Calculated properties

Within PBE, gallium antimonide (at p = 4 GPa) is found to have a calculated minimum direct band gap of 0.247 eV. Measurements on GaSb (zincblende, F-43m) at ambient pressure find a band gap of 0.73 eV (300 K). AgLuK₂I₆ (#225) was studied in PBE0@PBE, where its calculated minimum direct band gap equals 4.019 eV. Within GW (G0W0 from LDA), RbCl (Pm-3m) is found to have a calculated minimum direct band gap of 7.871 eV. When RbCl (rocksalt, Fm-3m) is measured, the band gap is 8.2 eV (80 K, direct, Γ15(3/2)-Γ1 interband threshold, optical absorption). Within PBE0, PZT 50/50 (#38) (+1% uniaxial strain parallel to [100]) is found to have a calculated minimum direct band gap of 3.997 eV. rubidium lead fluoride (#221) (at p = 2 GPa) was studied in HSE06@PBE, where its calculated minimum direct band gap equals 3.327 eV. Within HSE06, TiHgK₂Te₄ (#121) is found to have a calculated minimum direct band gap of 2.210 eV. BaLa2TiO6 (R32) (at 2 GPa) was studied in PBE, where its calculated minimum direct band gap equals 2.280 eV. Within GLLB-SC, HfSi₂N₄ (#160) ((112̄0) biaxial strain, ε = -2%) is found to have a calculated minimum direct band gap of 4.396 eV.